Simulation summary

Crystal & Symmetry & Case & Functional & Electron band mass [m₀] \\
\hline
ScCa2TaO6 & Fm-3m & on the lattice of ScPb2TaO6 & BEEF-vdW & 0.62 \\
Al3Ga4Sb4As3 & Imm2 & - & DFT-PBEsol & 0.05 \\